formula  case  theory  remark  Sr 3d BE shift referenced to the strontium-on-hafnium defect with charge -2 [eV]  initial-state term of ΔE$_{B}$(Sr 3d) (reference: Sr on the Hf site, defect charge -2) [eV]  final-state contribution to the Sr 3d core-level shift relative to Sr on the Hf site in charge state -2 [eV]
m-hafnia  defect pair of copper at an interstitial site and strontium at the hafnium position, charge +1, atom: Sr with 7 O at 2.27 to 2.49 Å, part of the defect  r2SCAN ΔSCF  such values missed their lab check, which had only other elements  0.77  0.76  0.01